Calculated properties

1. gas-phase silyl group transfer between MoCl4 and SiHCl3 producing Mo(SiCl3)Cl3 and HCl: r²SCAN-D4//ωB97X-D3(BJ) (ωB97X-V for some structures) (remark: not checked against measurements) 298 K activation enthalpy for the triplet channel measured from the separated-reactant asymptote 135.0 kJ/mol